Computed values

hydroxylated monoclinic ZrO2(-111), with 4.5 bridging OH per nm², carrying the product of O-H* + Ru(tmm)(CO)3 → O-Ru(CO)3(tmm·H)*, reaction Ru(CO)3(tmm·H)* + H2 → RuH(CO)3(tmm·H)* + H* (with that H on an atom that held the fragment), 1.33 nm² cell / r2SCAN+rVV10 (remark: not checked against measurements; the reference surface relaxed to a lower form; the surface rearranged as it relaxed) / TS energy relative to separated reactants 1.07 eV / final-state energy with products adsorbed, relative to reactants at infinite separation -0.57 eV
amorphous phase of HfO2, one N2 molecule, at one cell's bottleneck, centred 1.68 Å from the nearest atom of the undisturbed glass, closest contact N to O 1.74 Å / rev-vdW-DF2 on r2SCAN+rVV10 geometries (remark: not checked against measurements; a learned potential made the glass; for the intact gas, which may also react with the glass; the gas reacts beyond the saddle; the gas is partly an ion, which semilocal DFT favours; a lower path may be missing) / permeation barrier (highest point on the lowest-barrier path through the glass, relative to the free gas) 4.84 eV / bottleneck energy of the easiest diffusion path through the glass, relative to the most stable site 4.19 eV